Within the Bethe-Salpeter equation for an X-ray absorption spectrum (on r2SCAN's bands), LiHCl2 [R-3m] is found to have a cross-section at the first peak of the Li K edge by the Bethe-Salpeter equation of 18.04 Mb.